Simulation summary

crystal & space group & theory & absorption cross section per unit volume of a small sphere in water from 400 to 700 nm [μm²/μm³] & absorption cross section per unit volume of a small sphere in water from 700 to 1350 nm [μm²/μm³] \\
\hline
GaS₂Se₃Y₆ & C2/m & r²SCAN & 25 & 15 \\
In₄IrPtY₂ & Amm2 & r²SCAN & 16 & 5.7 \\
B2 MnNi & - & r²SCAN & 19 & 8.3 \\
Ga₄Y₃Zn₄ & Immm & r²SCAN & 10 & 4.2 \\
Ba₄Si₅Zn₃ & P-6m2 & r²SCAN & 17 & 7.6 \\
C₂InSc₄Si & P-6m2 & r²SCAN & 21 & 5.2 \\
Mn₅NiS₈ & F-43m & r²SCAN & 15 & 11 \\
As₂NiPdSr & I4/mmm & r²SCAN & 22 & 7.4 \\
Ra₂PtCmO₆ & Fm-3m & r²SCAN & 4.7 & 10 \\
DyInRh & P-62m & r²SCAN & 16 & 6.3 \\
Ge₃SiY₄ & Pmm2 & r²SCAN & 12 & 7.6 \\
AlGd₃O & Pm-3m & r²SCAN & 19 & 4.5 \\
NiPt₄Rh₅ & P4/mmm & r²SCAN & 8.5 & 1.6 \\
GaLa₂Pt₃Zn₄ & P-4m2 & r²SCAN & 20 & 4.9 \\
Al₂Au₃Hf₂Ni & P3m1 & r²SCAN & 12 & 5.6 \\
LaAg2Ga & Amm2 & r²SCAN & 20 & 5.1 \\